compound & symmetry & functional & formation energy [eV/atom] \\
\hline
ZnMnThSi & Cmcm, No. 63 & DFT (r2SCAN) & -0.5 \\
WTaCaC & Cmcm, No. 63 & DFT (r2SCAN) & -0.3 \\
BaAu2SiS4 & C2221 & DFT (r2SCAN) & -1.0 \\
CoLa2N2 & I4/mmm, No. 139 & r²SCAN+rVV10 & -1.2 \\
Ga2C3N6 & R-3c, No. 167 & r²SCAN+rVV10 & -0.1 \\
Ti3Al2O5 & P-1, No. 2 & r²SCAN+U & -2.7 \\
Ga2MoSi & Cmcm, No. 63 & DFT (r2SCAN) & -0.2 \\
CuNiCoSnS4 & P4/nmm & r²SCAN+rVV10 & -0.3 \\
Y2CaS4 & P2/m, No. 10 & r²SCAN+rVV10 & -2.4 \\
Rh3GaFeCu3O9 & P3m1, No. 156 & r²SCAN+U & -1.2 \\
Cu5Co3Ca & Imm2, No. 44 & DFT (r2SCAN) & 0.0 \\
IrAu3OF4 & P-1, No. 2 & DFT (r2SCAN) & -0.9 \\